Computed values

Within hybrid DFT (HSE06), ZrAuCuIn in F-43m is found to have a lowest optical-branch frequency at the BZ center (negative for an imaginary mode) of 104.4 1/cm.
Within DFT (r2SCAN), Lu2CrO6 in I-42m (on the lattice of Lu2MoO6) is found to have a lowest optical-branch frequency at the BZ center (negative for an imaginary mode) of 75.72 1/cm.
Co2IrSi3 in P4/mmm (on the lattice of Ru2IrSi3) was studied in DFT (r2SCAN), where its lowest optical-branch frequency at the BZ center (negative for an imaginary mode) equals 65.40 1/cm.
Within DFT-PBEsol, SnS2 (tin disulfide) in Fd-3m (-3.6% uniaxial strain along [001]) is found to have a lowest optical-branch frequency at the BZ center (negative for an imaginary mode) of 55.04 1/cm.
PbO (lead(II) oxide) in Pnma (-3% biaxial strain in the (100) plane) was studied in DFT (LDA) (remark: doubtful), where its lowest optical-branch frequency at the BZ center (negative for an imaginary mode) equals 15.17 1/cm.
Within PET-MAD-S 1.6 (machine-learned potential), CaRhAl in P-62m is found to have a lowest optical-branch frequency at the BZ center (negative for an imaginary mode) of 107.5 1/cm.
YSeI in Pmmn (-1% biaxial strain in the (001) plane) was studied in r2SCAN+D3(BJ), where its lowest optical-branch frequency at the BZ center (negative for an imaginary mode) equals 41.56 1/cm.
WMoSiGe3 in Amm2 was studied in PET-OMat-S (machine-learned potential), where its lowest optical-branch frequency at the BZ center (negative for an imaginary mode) equals 134.2 1/cm.
Within rev-vdW-DF2, 1T-hafnium diselenide (-0.5% uniaxial strain along [11-20]) is found to have a lowest optical-branch frequency at the BZ center (negative for an imaginary mode) of 93.94 1/cm, a Tr(κ_L)/3 at room temperature of 7.394 W/m·K, a lattice contribution to the thermal conductivity normal to the c axis at room temperature of 9.999 W/m·K, a phonon thermal conductivity along the c-axis at room temperature of 2.182 W/m·K and an isotropic average of the lattice thermal conductivity tensor at room temperature in the absence of isotopic disorder of 7.466 W/m·K.
Within hybrid DFT (HSE06), YPb2SbO6 in C2/m (+3% shear strain between [001] and [010]) is found to have a lowest optical-branch frequency at the BZ center (negative for an imaginary mode) of -56.40 1/cm.
NiPtF6 in R-3 was studied in SevenNet-l3i5 (machine-learned potential), where its lowest optical-branch frequency at the BZ center (negative for an imaginary mode) equals 130.4 1/cm.
Rb6OTe2 in Fm-3m was studied in N12, where its lowest optical-branch frequency at the BZ center (negative for an imaginary mode) equals 22.39 1/cm and its optical birefringence (extraordinary minus ordinary) equals 0.000.
Ca2MgSe3 in Immm was studied in PET-MAD-S 1.6 (machine-learned potential), where its lowest optical-branch frequency at the BZ center (negative for an imaginary mode) equals 47.64 1/cm.
Within DFT (r2SCAN), SrNiAuCd in R3m is found to have a lowest optical-branch frequency at the BZ center (negative for an imaginary mode) of 71.14 1/cm.
Cu2In in C2/c (+2.4% biaxial strain in the (010) plane) was studied in HSE12s, where its lowest optical-branch frequency at the BZ center (negative for an imaginary mode) equals 43.89 1/cm.
V2AgCu in P4mm was studied in SOGGA11, where its lowest optical-branch frequency at the BZ center (negative for an imaginary mode) equals 134.7 1/cm.
Within HSE06+D3(BJ), 1T-platinum diselenide (+0.5% uniaxial strain along [11-20]) (remark: doubtful: it relaxed to a cell whose proportions differ from the given one's by over 8%) is found to have a lowest optical-branch frequency at the BZ center (negative for an imaginary mode) of 187.4 1/cm.
MgTiRhAl in F-43m (on the lattice of MgTiRhGa) was studied in DFT-PBEsol, where its lowest optical-branch frequency at the BZ center (negative for an imaginary mode) equals 186.9 1/cm, its average electronic part of the relative permittivity equals 23.37, its isotropically averaged refractive index n(λ → ∞) equals 4.835 and its optical birefringence (extraordinary minus ordinary) equals 0.000.
TaRu3 in P63/mmc was studied in DFT-PBEsol, where its lowest optical-branch frequency at the BZ center (negative for an imaginary mode) equals 50.45 1/cm.
Cd3HgSeTe3 in R3m was studied in Stillinger-Weber (force field), where its lowest optical-branch frequency at the BZ center (negative for an imaginary mode) equals 33.11 1/cm.
Within PET-MAD-S 1.6 (machine-learned potential), CaCuO2 in P4/mmm is found to have a lowest optical-branch frequency at the BZ center (negative for an imaginary mode) of 115.1 1/cm.
CdZn3Se4 in R3m was studied in PET-OMat-S (machine-learned potential), where its lowest optical-branch frequency at the BZ center (negative for an imaginary mode) equals 34.79 1/cm.
Within DFT (r2SCAN), LaCuSnS3 in P21/m (remark: doubtful: it relaxed to a cell whose proportions differ from the given one's by over 8%) is found to have a lowest optical-branch frequency at the BZ center (negative for an imaginary mode) of 48.72 1/cm, an average electronic part of the relative permittivity of 7.299 and an isotropically averaged refractive index n(λ → ∞) of 2.702.
Within hybrid DFT (HSE06), ZrC in P6/mmm (on the lattice of ZrO) is found to have a lowest optical-branch frequency at the BZ center (negative for an imaginary mode) of 94.23 1/cm.
Within DFT (r2SCAN), NiGaO3 in P63/mmc (-1% biaxial strain in the (11-20) plane) is found to have a lowest optical-branch frequency at the BZ center (negative for an imaginary mode) of 61.60 1/cm.
Within PET-OMat-S (machine-learned potential), AlPdGa in P-6m2 is found to have a lowest optical-branch frequency at the BZ center (negative for an imaginary mode) of -28.56 1/cm.
Within DFT-PBEsol, HfTiIr4Zn2 in P4/mmm is found to have a lowest optical-branch frequency at the BZ center (negative for an imaginary mode) of 78.85 1/cm.
SrMgAg2Zn2 in P-3m1 was studied in PET-OMAD-S (machine-learned potential), where its lowest optical-branch frequency at the BZ center (negative for an imaginary mode) equals 62.72 1/cm.
ZnN6 in P21/c (+2% biaxial strain in the (001) plane, other dimensions held) was studied in rVV10, where its lowest optical-branch frequency at the BZ center (negative for an imaginary mode) equals 25.62 1/cm.
Within DFT (LDA), BaSrO4 in Cmmm (+1% biaxial strain in the (100) plane, other dimensions held) is found to have a lowest optical-branch frequency at the BZ center (negative for an imaginary mode) of -121.0 1/cm, an average electronic part of the relative permittivity of 3.548 and an isotropically averaged refractive index n(λ → ∞) of 1.883.
Cu5Ga in Cmmm was studied in HSEsol, where its lowest optical-branch frequency at the BZ center (negative for an imaginary mode) equals 136.6 1/cm.
HfTaNbAu in F-43m was studied in SevenNet-l3i5 (machine-learned potential), where its lowest optical-branch frequency at the BZ center (negative for an imaginary mode) equals 48.01 1/cm.